Calculated properties

compound & symmetry & functional & electrical resistivity of a square nanowire 8 nm wide at 300 K (r2SCAN) [μΩ cm] \\
\hline
Ac$_{2}$LaSb$_{2}$Y & P$\bar{4}$m2, tetragonal & r2SCAN meta-GGA & 115.0 \\
Hg$_{2}$Pd & P4/mmm, tetragonal & r2SCAN meta-GGA & 32.3 \\
B$_{10}$Th$_{2}$Zr$_{3}$ & P6/mmm, hexagonal & r2SCAN meta-GGA & 42.0 \\
Be$_{4}$NiZr & P$\bar{6}$m2, hexagonal & r2SCAN meta-GGA & 20.6 \\
N$_{3}$Ta$_{2}$ & P$\bar{4}$m2, tetragonal & r2SCAN meta-GGA & 57.1 \\
Be$_{4}$Pd$_{3}$Rh & Im$\bar{3}$m, cubic & r2SCAN meta-GGA & 27.2 \\
BeCu$_{2}$ & I4/mmm, tetragonal & r2SCAN meta-GGA & 10.4 \\
Al$_{2}$Cu$_{7}$Sn & Amm2, orthorhombic & r2SCAN meta-GGA & 14.5 \\
BaMg$_{2}$Si$_{2}$ & I4/mmm, tetragonal & r2SCAN meta-GGA & 124.5 \\
Hf2SiAsTe2 & P-4m2 & r2SCAN meta-GGA & 25.2 \\
LiSn & P4/mmm, tetragonal & r2SCAN meta-GGA & 11.6 \\
MoSb$_{2}$Zr$_{6}$ & P$\bar{6}$2m, hexagonal & r2SCAN meta-GGA & 88.4 \\
AlB2-type B$_{2}$V & P6/mmm, hexagonal & r2SCAN meta-GGA & 13.8 \\
AlO$_{2}$Pt & R$\bar{3}$m, rhombohedral & r2SCAN meta-GGA & 9.7 \\
Heusler Cu$_{2}$InLu & Fm$\bar{3}$m, cubic & r2SCAN meta-GGA & 26.1 \\
AsCaHNi & P3m1, trigonal & r2SCAN meta-GGA & 21.6 \\